DFT results

1. 4H-SiC, beryllium-on-carbon substitution, 4H polytype, charge +1, spin 3/2, on the quasi-cubic site of C, about C3v symmetry, nucleus: Si with 4 C at 1.87 to 1.90 Å, 4.76 Å from the atom with the most spin, mean of 3 alike: r2SCAN on HSE06 geometries (remark: this charge is never the stable one; the isotropic part lacks core polarization) isotropic ²⁹Si hyperfine coupling a -5.36 MHz, axial ²⁹Si hyperfine coupling b (A∥ = a + 2b) -1.16 MHz